Computed values

| crystal | system | functional | remark | result |
|---|---|---|---|---|
| Si22C22O33H66 supercell representing low-k OSG (SiCOH) with one terminal methyl per Si | reaction Si-CH3 + CH3OH → Si-OCH3 + CH4 of one molecule with one Si-CH3 bond, attack on Si bonded to 2 O and 2 C, cleaving one typical 1.86 Å bond to C that carries 3 H and 1 Si, at 110°, 111° and 112° to that bond | rev-vdW-DF2 on r2SCAN+rVV10 geometries | the same calculation in r2SCAN+rVV10 missed its lab check on reaction energies; the glass is a bond-switching model | energy change on reaction (starting from the free gas and the empty glass, by-product lost to the gas phase, negative if energetically favoured) -1.23 eV |
| the reaction SiH2I2* → SiHI2* + H* on Si-terminated C54-TiSi2(111) precovered with 8.8 Si per nm² | 1.36 nm² cell | rev-vdW-DF2 | not checked against measurements | reaction energy for separately adsorbed reactants and products -0.64 eV |
| Ni(CH3CH(CH3)NCHCHNC(CH3)CH3)* → Ni* + CH3CH(CH3)NCHCHNC(CH3)CH3* on Ni(111) | - | rev-vdW-DF2 | this method puts whole depositions too far uphill | reaction energy for separately adsorbed reactants and products 0.25 eV |
| surface reaction HCN_ads → CH_ads + N_ads on RuAl(110), Al/Ru termination | - | optB88-vdW//rev-vdW-DF2 | not checked against measurements | reaction energy for separately adsorbed reactants and products -0.34 eV |
| the reaction Al(C2H5)2* + NiCl2* → Al(C2H5)2Cl* + NiCl* on Al-terminated Ni2Al3(10-11) | - | optB88-vdW//rev-vdW-DF2 | this method puts whole depositions too far uphill | reaction energy for separately adsorbed reactants and products -0.20 eV |
| SiH3CH3* dissociation to SiH2CH3* + H* on the (111) face of Si-terminated CoSi2 carrying 1.8 PF3 per nm² | lateral cell area: 1.12 nm² | RPBE//rev-vdW-DF2 | not checked against measurements | reaction energy for separately adsorbed reactants and products -0.58 eV |
| the reaction CHCHCHCC* → CHCHCH* + C2* on Al/Cu-terminated η2-CuAl(001) (axes b < c < a) | - | r2SCAN+rVV10//rev-vdW-DF2 | not checked against measurements; the surface itself rearranges | reaction energy for separately adsorbed reactants and products 0.12 eV |
| elementary step HCOOH* + I* ⟶ HCOO* + HI* on I-precovered Mo(110) at 5.3 I per nm² | lateral cell area: 1.12 nm² | optB88-vdW//rev-vdW-DF2 | not checked against measurements; the layer rearranges into a higher form than its reference, and a lower one may exist | reaction energy for separately adsorbed reactants and products 0.60 eV |
| dissociation step *Ir(CH2CHCH2)(CO) → *Ir(CH2CHCH2) + *CO on the (100) facet of Ir | - | optB88-vdW//rev-vdW-DF2 | this method puts whole depositions too far uphill | reaction energy for separately adsorbed reactants and products -0.13 eV |
| reaction Al(N(CH3)2)2(Me-amd)* → Al(N(CH3)2)(Me-amd)* + N(CH3)2* on Al/Cu-terminated θ-CuAl2(101) | Me-amd: N,N'-dimethylacetamidinate | optB88-vdW//rev-vdW-DF2 | this method puts whole depositions too far uphill | reaction energy for separately adsorbed reactants and products -0.28 eV |
| reaction Al(N(CH3)2)(MeCp)* → Al(N(CH3)2)* + (MeCp)* on Al-terminated D023-ZrAl3(110) | - | rev-vdW-DF2 | this method puts whole depositions too far uphill | reaction energy for separately adsorbed reactants and products 0.45 eV |
| dissociation step Mo(C6H6)2(NH3)(ad) → Mo(C6H6)2(ad) + NH3(ad) on β-Mo2N(001) with mixed Mo/N termination | - | optB88-vdW//rev-vdW-DF2 | this method puts whole depositions too far uphill; an adsorbate's ring lies on the surface, and has nearly left its metal; an adsorbed state has a lower form, perhaps behind a barrier; the program warned about an electronic state | reaction energy for separately adsorbed reactants and products 2.17 eV |
| Al(hfac)(CH3)2(ads) → Al(CH3)2(ads) + hfac(ads) on Rh(211) | hfac: hexafluoroacetylacetonate | RPBE//rev-vdW-DF2 | this method puts whole depositions too far uphill | reaction energy for separately adsorbed reactants and products 0.42 eV |
| (110) MgF2 surface | ligand transfer F* + SiBr4 → Br* + SiFBr3, which hands Br to a top Mg atom (originally bonded to 5 F), A = 1.58 nm² per surface cell | ωB97M-V//r2SCAN+rVV10 | not checked against measurements; the ligand ends on another atom | reaction energy from the most strongly bound state found to the separated products 1.00 eV |
| OH-terminated α-cristobalite SiO2(101), 4.9 single SiOH/nm² | reaction O-La(C5H5)2* + O3 → O-La(C5H5)(C5H5O3)* (oxidant's insertion; following O-H* + LaCp3 → O-La(C5H5)2* + CpH; the grafted La is bonded to two O and two OH of the surface), lateral cell area of 1.63 nm² | RPBE//r2SCAN+rVV10 | not checked against measurements | reaction energy at the most stable site found, from separated reactants to product -0.13 eV |
| amorphous ZnSnO3 | reaction Zn-O + NH3 → Zn-NH2 + H-O of one molecule with one Zn-O bond, at one 1.96 Å bond picked for a low product, with the attacked Zn bonded to 4 O, and the leaving O to 3 Zn and 1 Sn at angles of 98°, 109° and 148° to the bond | r2SCAN+rVV10 | this method missed its lab check on reaction energies; a learned potential made the glass; other bonds change too; the search is unsure in glasses with a metal; the attacked bond doesn't fully break; includes a lasting rearrangement of the glass | net reaction energy E_rxn (reference: molecule in vacuum and empty glass matrix, negative values favorable) 0.15 eV |
| amorphous AlOF | ligand transfer F* + HCOOH → HCOO* + HF, which hands HCOO to a top Al atom (originally bonded to 4 F and 2 O), 1.39 nm² cell | HSE06-D3(BJ)//r2SCAN+rVV10 | not checked against measurements; one site of one small amorphous model; other bonds change too; the product has a lower form; the starting site has a lower form | net reaction energy including product desorption, relative to the separated reactants 1.40 eV; desorption energy of the gaseous reaction product 1.72 eV |
| amorphous SiO_x network with stoichiometry x = 1.75 (represented by Si40O70) | reaction Si-O + H2 → Si-H + H-O of one molecule with one Si-O bond, avg. over 3 typical bond sites | PBE0-D3(BJ) on r2SCAN+rVV10 geometries | the same calculation in r2SCAN+rVV10 missed its lab check on reaction energies; the glass is a bond-switching model | net reaction energy E_rxn (reference: molecule in vacuum and empty glass matrix, negative values favorable) 1.63 eV |
| SiH4* → SiH3* + H* on Cl-precovered, Si-terminated NiSi2(111) (9.5 Cl/nm²) | lateral cell area: 1.15 nm² | r2SCAN+rVV10//rev-vdW-DF2 | not checked against measurements; the surface itself rearranges; the layer rearranges into a higher form than its reference, and a lower one may exist | reaction energy for separately adsorbed reactants and products 0.45 eV |
| amorphous HfSiO4 | reaction Si-O + CH3OH → Si-OCH3 + H-O of one molecule with one Si-O bond, at one 1.66 Å bond picked as typical, with the attacked Si bonded to 4 O, and the leaving O to 1 Si and 2 Hf at angles of 100° and 101° to the bond | r2SCAN+rVV10 | this method missed its lab check on reaction energies; a learned potential made the glass; other bonds change too; the search is unsure in glasses with a metal | net reaction energy E_rxn (reference: molecule in vacuum and empty glass matrix, negative values favorable) 0.74 eV |
| decomposition of surface-bound HCOOH to surface-bound COOH and H on Ru(0001) with 5.9 coadsorbed CH3 per nm² | lateral cell area: 1.02 nm² | rev-vdW-DF2 | not checked against measurements | reaction energy for separately adsorbed reactants and products -0.82 eV |
| Si2H6* dissociation to SiH3SiH2* + H* on the (10-12) face of Si-terminated NbSi2 carrying 3.9 N(CH3)2 per nm² | lateral cell area: 1.53 nm² | rev-vdW-DF2 | not checked against measurements; the layer rearranges into a higher form than its reference, and a lower one may exist; an adsorbed state may be short-lived; the surface itself rearranges | reaction energy for separately adsorbed reactants and products -0.99 eV |
| sphalerite-type ZnS(110) with one H2S per topmost Zn, of which one third are split into SH and H | etch step *Zn + *SH + HI(g) → *Zn-I + H2S(g) (HI turning SH into H2S), A = 1.22 nm² per surface cell | rev-vdW-DF2//r2SCAN+rVV10 | not checked against measurements | net reaction energy including product desorption, relative to the separated reactants -0.62 eV; reaction energy from the separated reactants to the separated products, at the best site found -0.63 eV; energy change from the separated reactants to the products as adsorbed, desorption not included -0.17 eV |
| otherwise clean germanium(001)-2×1, strained by −3.0% in-plane | reaction SiH3* → SiH2* + H* (decomposition of an adsorbed fragment; the group's H moves to a surface Ge atom that is three or more bonds from its site, and its Si atom bonds to a surface Ge atom that is two bonds from its site) at the two atoms of one dimer (Ge-SiH3 and Ge-H), lateral cell area of 2.41 nm² | rev-vdW-DF2//r2SCAN+rVV10 | not checked against measurements; a state with two lone dangling bonds may have a lower, spin-polarized form | energy of the products relative to the reactants 0.52 eV |